Simulation summary

crystal	space group	case	method	remark	result
tetragonal Al1 As1	No. 136	-	LDA	-	median ħω of optical transitions 4.175 eV
rhombohedral Au1 C1 O3	No. 167	-	r2SCAN	-	enthalpy of formation -0.65 eV atom⁻¹
monoclinic B1 C1 Y10	No. 10	superlattice period 1 + 1	PBEsol	-	mean atomic volume 27.3 Å³ per atom
monoclinic Ba1 Pb4 Sr1	No. 10	superlattice period 1 + 1	MS2	-	calculated Eg 0.00 eV
rhombohedral As2 Fe3 Hf2	No. 160	-	DSH	-	calculated Eg 1.00 eV
orthorhombic Ge1 Pd1 Pt1 Si1 Zr1	No. 21	superlattice period 1 + 1	r2SCAN	-	optical reflectance for 589 nm light 50.60 %; index of refraction n for 589 nm light 2.958; imaginary refractive index (589 nm) 2.878; index of refraction n for 193 nm light 1.784; imaginary refractive index (193 nm) 2.084
tetragonal Ba2 Mo1 O8 W1	No. 82	superlattice period 1 + 1	PBEsol	doubtful	average electron effective mass 1.88 m_e
orthorhombic As1 Ba1 Co1 P1 Rh1	No. 21	superlattice period 2 + 2	PBEsol	-	electronic DOS in a window of about ±0.4 eV centered on the Fermi energy 0.750 states/eV per atom